Calculated properties

At the DFT-r2SCAN level, V6PdGe (space group Pm-3) shows a density ρ of 7.32 g/cc, a decomposition energy (negative if stable) of 27 meV atom⁻¹, a crystal binding energy relative to isolated atoms of 4.73 eV/atom and a Fermi-level density of states of 1.14 per eV per atom.
At the DFT-r2SCAN level, Ti4Re3Al (space group Pmmm) shows a G of 79 GPa and an E-modulus of 211 GPa.
At the DFT-r2SCAN level, the (110) surface of KPbBP2O8 (space group Cc) shows a surface energy γ of 0.61 J m⁻².
According to DFT-r2SCAN, BaV3O8 (space group P21/m) has a fraction of the positive contribution to thermal expansion canceled by modes with negative Grüneisen parameters at 300 K (r2SCAN) of 1 %, an αV/3 at 300 K (r2SCAN, full QHA) of 10.1 ppm/°C and a thermoelastic relaxation strength at 300 K (r2SCAN) of 7.34 parts per thousand.
At the DFT-HSE06 level, Sc2OSe2 (space group C2/m) shows a calculated bandgap of 1.97 eV.
At the DFT-HSE06 level, PrZnSbO (space group P4/nmm) (remark: 4f levels left out) shows a calculated min. direct gap of 0.75 eV.
At the DFT-r2SCAN level, the (111) facet of Rh6In2Si (space group Fm-3m) shows an E_vac − EF of 4.83 eV.
At the r2SCAN+rVV10 level, CsGaS2-mC16 (space group C2/c) shows a bulk modulus K of 19 GPa.